Simulation summary

[r2SCAN with HSE06 band edges] LaY₃O₆ [C2], Mg_Y defect, Wyckoff position 4c at (0.24, 0.28, 0.74), growth conditions giving the defect its lowest formation energy: formation energy (E_F = E_g/2) = 0.98 eV
[r2SCAN with HSE06 band edges] In₃GaO₆ [R-3], Ce_In defect (remark: further charges may be stable): 300 K emission peak width (FWHM) for capture of a VBM hole by the 0 charge state = 0.53 eV
[DD-RSH-CAM] La₃YO₆ [R-3], Zr_La defect (remark: further charges may be stable): ε(+/−) − E_v = 6.09 eV, E_c − ε(+/−) = 0.61 eV
[r²SCAN] V₆MnGa [Pm-3], (110) face, outermost layer 2 V, subsurface 2 V and MnGa: WF = 4.2 eV
[r2SCAN+rVV10 with HSE06 band edges] Al2SiTe [I-42d], Si on Al's site, in the growth that favours it most: formation energy at the VBM for charge state +1 = 0.27 eV, formation energy at the VBM for charge state 0 = 1.67 eV, formation energy at the VBM for charge state -1 = 2.80 eV
[r2SCAN+rVV10] Cu2CdSnTe4 [I-42m], (110) surface, ending in Cu2Te2 over CdSnTe2, from the bulk band edges: CBM depth below vacuum = 5.0 eV
[HSE] UH₄C₈O₆ [P-1]: theoretical band gap of the monolayer = 3.76 eV
[HSE] CdGaCl₄ [P-1]: theoretical band gap of the monolayer = 3.91 eV
[HSE] Cd₄TeSe₃ [Pmm2], (001) face, outermost layer half a layer of Cd, subsurface TeSe, from the bulk band edges: E_vac − E_VBM = 5.6 eV
[r²SCAN] W₂CoB₂ [Immm], (001) face, outermost layer CoB₂, subsurface W and, on the other side, outermost layer W, subsurface W: γ_avg = 3.87 J/m2, average isotropic surface stress (positive = tensile) = 4.0 N/m
[r²SCAN] Sr2Pd4CuSb3 [P-4m2], Cu and Pd on each other's sites, charge: 0: energy cost of swapping two nearby atoms = 0.29 eV
[r²SCAN] MoNbC [P-31m], random alloy: heat of mixing = -34.2 meV per atom, interaction parameter Ω = -0.205 eV per shared site, ρ_calc = 8.44 g/cm3, deviation from Vegard's law, (V − V_Vegard)/V_Vegard = -0.4 %
[r2SCAN with HSE06 band edges] Ba(AsF₆)F [P-1], Fᵢ defect, in the growth limit that most favours this defect: formation energy at the VBM for charge state +1 = 0.80 eV, formation energy at the VBM for charge state 0 = 2.14 eV, formation energy at the VBM for charge state -1 = 4.33 eV
[r2SCAN with HSE06 band edges] Hf₂Pd₂AlSb [I-42d], O_Sb defect, in the growth limit that most favours this defect (remark: further charges may be stable): formation energy at the VBM for charge state +1 = 5.41 eV, formation energy at the VBM for charge state 0 = 5.30 eV, formation energy at the VBM for charge state -1 = 5.54 eV, formation energy at the VBM for charge state -2 = 6.24 eV, formation energy at the VBM for charge state -3 = 7.12 eV
[r²SCAN] TaFeGe [Pnma], (001) face, outermost layer Fe, subsurface Ge: displacement of surface iron atoms away from the middle of the slab = -0.16 Å
[r2SCAN+U on a learned potential's paths] GdNiO₃ (gadolinium nickelate) [Pnma], O vacancy (V_O) diffusion, path: the easiest: migration barrier = 0.89 eV
[r²SCAN] Mg₂B₂₄C [P-4n2], (110) face, outermost layer 2 B, subsurface 2 B and 2 B, from the bulk band edges: CBM depth below vacuum = 4.0 eV
[r2SCAN with HSE06 band edges] polar orthorhombic zirconium dioxide, In_Zr defect (remark: further charges may be stable): PL band width W(300 K) for electron capture by the 0 state = 0.64 eV
[r²SCAN] HfZrO4 [Pc], Mg on Hf's site next to Mg on Hf's site, an ordered alloy (remark: the host may rearrange around Mg_Hf–Mg_Hf(-2); Mg_Hf–Mg_Hf(-4) can rearrange into a lower defect; Mg_Hf–Mg_Hf(-4) may not be converged): ε(2−/4−) − E_v = 1.14 eV
[PBE0] h-BN [P63/mmc], B on N's site next to C on N's site (remark: B_N–C_N(-3) may not be converged): ε(2−/3−) − E_v = 5.66 eV
[r²SCAN] La₆MoO₁₂ [R-3], neutral V_La defect, in the lanthanum-rich limit: ΔE_f = 12.1 eV
[HSE] monoclinic hafnia [P2₁/c], C_O-C_O (remark: C_O–C_O(+4) has rearranged away from the named sites; a level of C_O–C_O may be missing): metastable ε(5+/4+) − E_v = 0.75 eV, metastable E_c − ε(5+/4+) = 4.94 eV, metastable ε(4+/3+) − E_v = 2.91 eV, metastable E_c − ε(4+/3+) = 2.78 eV
[r²SCAN] Cu₃Sn [P6₃/mmc], isolated Sr solute atom (remark: it replaces Sn; with a chemical potential of 0.0 eV for the replaced atom): solution energy E_sol (elemental solute reference) = 0.53 eV
[r²SCAN] CaCrOTe2 [C2/m], (20-1) surface, ending in half a plane of Te over half a plane of Cr, half a plane of Te and Te: surface energy per unit area = 0.5 J/m2
[r²SCAN] 15R-zinc sulphide [R3m], (01-12) face, outermost layer half a layer of Zn, subsurface S, Zn, S and Zn and, on the other side, outermost layer half a layer of Zn, subsurface S, Zn and S: γ_avg = 0.68 J/m2, offset of occupied surface levels above the VB edge = 1.08 eV, average isotropic surface stress (positive = tensile) = 0.0 N/m
[r2SCAN+rVV10] Rh₂TeSeBr₂ [Cm]: layer exfoliation energy = 18.6 meV/Å², exfoliation energy E_exf = 75 meV per atom, interlayer binding energy for an energetically more favourable stacking = 19.1 meV/Å², work function difference ΔΦ between the two faces of the monolayer = 0.59 eV, layer thickness d (between outermost atomic centres) = 2.97 Å
[r²SCAN] La₄Ni₂Zn₃ [P2/m], (001) face, outermost layer Zn, subsurface La: WF = 3.5 eV
[HSE] VFe₄AlSi₂ [R-3m], (10-11) face, outermost layer Fe, subsurface Si, Fe and V, from the bulk band edges: CBM depth below vacuum = 2.9 eV
[r²SCAN] Mg₃ZnO₄ [Cm], (11-1) face, outermost layer MgZnO₂, subsurface Mg₂O₂, from the bulk band edges: E_vac − E_VBM = 6.2 eV
[r²SCAN] RbY₃F₁₀ [Fm-3m], (111) face, outermost layer 3 F, subsurface 3 F and RbY₃: surface energy per unit area = 0.4 J/m2
[HSE] α-Al2O3 [R-3c], F on O's site next to interstitial O (remark: the host may rearrange around F_O–O_i(+2)): magnetic moment (q = +2) = 1 Bohr magnetons
[r²SCAN] Hf₂Pt₂InSb [I-42d], (001) face, outermost layer half a layer of Pt, subsurface Hf₂InSb: isotropic surface stress f (tensile positive) = 1.3 N/m